InGaZnO4 quenched into the amorphous state at 270 K ps⁻¹, O atom (bonded to 1 In, 1 Ga and 1 Zn; 2.52 Å from the defect) at interstitial H (charge +1; as a hydroxyl; nearest metals Zn at 2.2 Å, Ga at 2.4 Å, Zn at 2.6 Å, Zn at 2.7 Å and In at 2.7 Å) / r2SCAN meta-GGA (remark: such values missed their lab check; a learned potential made the glass) / oxygen-17 quadrupolar coupling C_Q: 6.73 MHz / EFG asymmetry parameter η: 0.32